First-principles data

B3LYP-D4/C-PCM gives the third transition state in the aqueous cleavage of the Si-Si bond of SiH2F-SiH3 (a cluster model of silicon) by HF2⁻ (3 further explicit waters, etchant at 1 mol/L, associative path; at this point: Si-F forms and H transfer) a Si–Si distance to the leaving group of 4.006 Å, an unsigned wavenumber of the imaginary mode of 102 cm-1, a d(Si–F) of the forming bond of 2.445 Å and an attack angle relative to the bond to the leaving group of 95 degrees.
RPBE//rev-vdW-DF2 gives the reaction Mo((CH3)3CN)2(N(CH3)2)(NH2)* → Mo((CH3)3CN)2(HN(CH3)2)(NH)* on Mo/N-terminated β-Mo2N(001) (remark: this method puts whole depositions too far uphill) a ΔE of reaction with adsorbates at infinite separation of 1.23 eV.
r2SCAN gives an O atom (bonded to 2 Ga and 1 Zn; 3.32 Å from the defect) at interstitial H (charge +1; as a hydroxyl; nearest metals In at 2.5 Å, Ga at 2.6 Å, Ga at 2.7 Å, Zn at 2.7 Å and In at 3.0 Å) in a-InGaZnO4 (remark: such values missed their lab check; a learned potential made the glass) a C_Q (e²qQ/h) of ¹⁷O of 4.71 MHz and an asymmetry parameter of the nuclear quadrupole interaction of 0.30.
rev-vdW-DF2 predicts that the reaction Mo((CH3)3CN)2* → Mo((CH3)3CN)* + (CH3)3CN* on Si-terminated tetragonal MoSi2(112) (remark: this method puts whole depositions too far uphill) has a ΔE of reaction with adsorbates at infinite separation of -0.15 eV.
scalar-relativistic Hartree-Fock gives an isolated neutral Ga–Ba atom pair (lowest electronic state obtained, classical binary collision, repulsive part of the potential only, energy in the centre-of-mass frame) (remark: not checked against measurements) a MTCS at 100 eV of 5.06 Å², a MTCS at 300 eV of 3.05 Å², a MTCS at 1000 eV of 1.68 Å² and a MTCS at 3000 eV of 0.884 Å².
RPBE predicts that B migration by the interstitial mechanism in W in Im-3m (path: the lowest for long-range travel) (remark: the same calculation in PBEsol missed its lab check) has a ΔP_min, lowest principal value of the transition-state elastic dipole tensor less the orientational average of the ground-state one (P > 0 for expansion) of -11.1 eV, a second-largest eigenvalue of the migration dipole tensor P_sad − ⟨Pgs⟩, ground state averaged over its orientations, positive sign for dilation of 8.4 eV and a largest principal value of the saddle-point elastic dipole tensor relative to the orientationally averaged ground-state dipole tensor (positive for lattice expansion) of 8.4 eV.
r2SCAN + harmonic transition-state theory predicts that a single O vacancy in the near-interface region of an amorphous Al2O3/(-201)-oriented β-Ga2O3 structure (1.1 Å into the amorphous Al2O3 from interface 1, total charge +2, reaction: H in the O vacancy + H on a nearby anion → the vacancy + H2) (remark: one path at one site in one model; the reactants have a lower arrangement; only H's modes are counted; no tunnelling; not checked against measurements) has a hydrogen/deuterium rate ratio of the forward reaction at 125 °C of 2.7 and a hydrogen/deuterium rate ratio of the forward reaction at 400 °C of 1.9.
r2SCAN gives a pair made of a Mg-on-Si substitution and a Mg-on-Si substitution in α-quartz silica in P3221 (net charge 0 e) (remark: such values missed their lab check) an initial-state ΔBE(O 1s) vs. defect-free crystal (single atom at r = 2.8 Å from defect center) of 2.05 eV, an initial-state ΔBE(Si 2p) vs. defect-free crystal (single atom at r = 3.5 Å from defect center) of -0.47 eV, an initial-state ΔBE(Si 2p) vs. defect-free crystal (single atom at r = 3.7 Å from defect center) of -1.25 eV, an initial-state ΔBE(Si 2p) vs. defect-free crystal (single atom at r = 3.8 Å from defect center) of 0.40 eV, an initial-state ΔBE(O 1s) vs. defect-free crystal (single atom at r = 3.8 Å from defect center) of -0.13 eV and an initial-state ΔBE(O 1s) vs. defect-free crystal (single atom at r = 4.3 Å from defect center) of 0.09 eV.
optB88-vdW//r2SCAN+rVV10 predicts that the reaction GaCl3 → GaCl2* + Cl* at a full inhibitor layer of aniline (bound by aniline → C6H6N* + ½ H2; 2.6 per nm²) on clean Mo(110) (supercell area of 1.54 nm²) (remark: not checked against measurements; from a constrained structure, not a true saddle; the inhibitors move aside, over an unknown barrier) has a ΔETS (vs. separated reactants) of -1.05 eV and an activation barrier relative to the adsorbed state of 0.42 eV.
PBE0-D3(BJ)//ωB97X-D3(BJ) gives the gas-phase dissociative electron attachment e⁻ + SiMe(SH) → SiMe + SH⁻ (remark: not checked against measurements) a thermochemical onset at 0 K of 1.58 eV.
RPBE//rev-vdW-DF2 predicts that the reaction Al(CH3CH(CH2)CH3)2(dmap)* → Al(CH3CH(CH2)CH3)(dmap)* + CH3CH(CH2)CH3* on Al-terminated θ-CuAl2(001) (dmap: 1-dimethylamino-2-propoxide) has a saddle-point energy with respect to the gaseous reactant of 1.10 eV.
a collision-limit estimate on ωB97M-V//PBE0-D3(BJ) predicts that the gas-phase reaction MnCp2 → MnCp + Cp (remark: not checked against measurements; a ground state's spin is unsure) has a common logarithm of an upper bound on the high-pressure-limit rate constant in s⁻¹ at 200 °C of -15.7, a common logarithm of an upper bound on the high-pressure-limit rate constant in s⁻¹ at 300 °C of -9.7 and a common logarithm of an upper bound on the high-pressure-limit rate constant in s⁻¹ at 400 °C of -5.5.
a collision-limit estimate on ωB97M(2)//PBE0-D3(BJ) predicts that the gas-phase reaction [Mg(CF3)2]2 → 2 Mg(CF3)2 (remark: not checked against measurements; a species has a lower, rearranged form) has a common logarithm of an upper bound on the high-pressure-limit rate constant in s⁻¹ at 200 °C of -2.0, a common logarithm of an upper bound on the high-pressure-limit rate constant in s⁻¹ at 300 °C of 1.6 and a common logarithm of an upper bound on the high-pressure-limit rate constant in s⁻¹ at 400 °C of 4.1.
RPBE//rev-vdW-DF2 predicts that cyclo[CH2CH2CHCHCH] adsorbed on Ni/Si-terminated NiSi(010) (axes b < a < c) (remark: the same calculation in rev-vdW-DF2 missed its lab check) has a ΔEf [CH4(g)/H2(g) reference] of 5.28 eV.
r2SCAN ΔSCF on r2SCAN+rVV10 geometries predicts that an O atom (in OH; bonded to H, and to Ti of the surface; accepting an H bond from O) of reacted H2O2 (split into OH (on Ti) and OH (on Si and Ti)) on clean C54-TiSi2(001) slab (θ = 0.64 nm⁻²) (remark: not checked against measurements; the thin slab distorts; the surface is metastable, as it has a lower form; other products may be lower) has an O 1s binding energy shift vs. O bound to H and O in gaseous H2O2, after adding the work function of the adsorbate-free surface of -5.76 eV, an initial-state part of the O 1s shift (relative to O bonded to H and O in gaseous H2O2, after adding the adsorbate-free surface's work function) of -1.95 eV and a final-state (screening) part of the O 1s shift (relative to O bonded to H and O in gaseous H2O2, after adding the adsorbate-free surface's work function) of -3.81 eV.
r2SCAN gives the 99 O atoms in amorphous multicomponent oxide with In, Ga and Zn cations in a mole ratio of 2:1:1 (non-defective cell, melt-quench realization 4) (remark: such values missed their lab check; a learned potential made the glass) a ¹⁷O C_Q magnitude averaged over all sites of 3.39 MHz, a mean absolute ¹⁷O C_Q of the 40 OM3 sites (M = metal) of 4.71 MHz and a mean absolute ¹⁷O C_Q of the 57 OM4 sites (M = metal) of 2.50 MHz.